DFT results

At the HSE06 (with PBE's spin-orbit coupling added) level, orthorhombic PbF2 (gap: HSE06, wavelength: 589, thickness: 500) shows a calculated difference between the minimum direct and fundamental band gaps including spin–orbit coupling of 0.26 eV.
At the HSE06 (with PBE's spin-orbit coupling added) level, orthorhombic LaLuS3 (Cmcm) (gap: HSE06, wavelength: 589, thickness: 500) shows a calculated difference between the minimum direct and fundamental band gaps including spin–orbit coupling of 0.50 eV.